| Compound | Case | Functional | Remark | Result |
|---|---|---|---|---|
| baddeleyite-type HfO2 | Nb–vacancy defect pair (NbHf–VO), 4-coordinate O site, mean O–Hf bond length 2.20 Å, spin-only moments 1 μB (charge 0) and 2 μB (charge -1) | HISS | such values missed their lab check | Franck–Condon shift d_FC in charge state 0, from the geometry of charge state -1 0.85 eV; S_HR in charge state 0, from the geometry of charge state -1 16; 1D effective phonon energy ħΩ, charge 0, 0/-1 CCD 46 meV; Franck–Condon shift d_FC in charge state -1, from the geometry of charge state 0 0.83 eV; S_HR in charge state -1, from the geometry of charge state 0 16; 1D effective phonon energy ħΩ, charge -1, 0/-1 CCD 45 meV |
| bare Cu(111) slab | surface Cu atom (bonded to 9 Cu, and to C of the adsorbate; 0.1 Å above the adsorbate-free surface's top heavy atom; one of 2 alike) beside intact adsorbed tricarbonyl(1,3-cyclohexadiene)ruthenium, θ = 1.14 nm⁻² | RPBE ΔSCF on r²SCAN+rVV10 geometries | its lab check passed, but had no case like this; at best metastable, as a reacted form is lower | Cu 2p3/2 XPS peak position on a Fermi-referenced binding-energy scale calibrated with one measured line 933.27 eV; Cu 2p3/2 binding energy shift relative to the substrate peak 0.46 eV |
| gas-phase ion-pair formation e⁻ + AlMe2Et → AlMe2⁺ + C2H5⁻ + e⁻ | - | PBE0-D3(BJ)//ωB97X-D3(BJ) | not checked against measurements | thermochemical onset at 0 K 9.69 eV |
| aqueous-phase reaction MoO2(C2H3O2)(OH)(H2O)2 → MoO3(C2H3O2)⁻ + 2 H2O + H⁺ | ligand, in any protonation state: acetate | r²SCAN-D4/SMD//B3LYP-D4 with no outer waters and a literature proton hydration energy | the same calculation in ωB97M-V/SMD missed its lab check; the method's mean absolute error on like measurements is 4.0 log units | negative base-10 logarithm of the acid dissociation constant at 25 °C -0.1 |